* monoclinic gallia, Li-for-Ga substitution paired with a vacant O site, mean bond lengths 2.00 Å to the 6 O neighbours of the Ga site and 1.87 Å to the 3 Ga neighbours of the O site, net magnetization 1 μB at charge -1 and 0 μB at charge -2, metastable configuration of charge -1: r2SCAN (remark: one charge is never the lowest (negative U); such barriers missed their lab check, and real ones can be far lower) classical capture barrier from the configuration-coordinate curves (electron capture at charge -1) 0.00 eV, Marcus capture barrier (electron capture at charge -1) 0.00 eV
* 4H-carborundum, P-for-C substitution paired with a P-for-Si substitution, hexagonal C site plus cubic (k) Si site, M(q = +2) = 0 μ_B, M(q = +1) = 1 μ_B: r2SCAN (remark: one charge is never the lowest (negative U); the pair isn't bound at some charges; from an extrapolated curve; such barriers missed their lab check, and real ones can be far lower) classical capture barrier from the configuration-coordinate curves (electron capture at charge +2) 0.01 eV, Marcus capture barrier (electron capture at charge +2) 0.00 eV, Marcus capture barrier (hole capture at charge +1) 0.87 eV